DFT results

Calculations on amorphous Hf82Zr18 oxynitride with 18% N with r2SCAN with HSE06's shift (remark: a learned potential made the glass) yield a calculated Tauc band gap of 3.84 eV and an index of refraction (n) for 633 nm light of 2.244. With r2SCAN+rVV10, we obtain for a-In2O3–ZnO (73.9 mol% In2O3, 26.1 mol% ZnO) (remark: a learned potential made the glass) a mass density (ρ) of 6.680 g/cm³, an elastic modulus of 99.7 GPa, a cation coordination number (mean) of 5.31, an average bond length of 2.135 angstrom and a formation energy of -1.74 eV/atom.